Crystal & System & Method & Remark & Trap energy E$_{T}$ − E$_{V}$ for the +2/0 transition, with respect to the a-In$_{2}$O$_{3}$ valence band [eV] \\
\hline
an O vacancy near the interface of amorphous HfO2 on amorphous In2O3 & 1.3 Å into the amorphous In2O3 from interface 1 & hybrid DFT (HSE06) & one site in one model; one charge is only metastable; a nearby site is lower; a lower state of another sort isn't counted; a lower structure may be missing; this method missed its lab check & 3.15 \\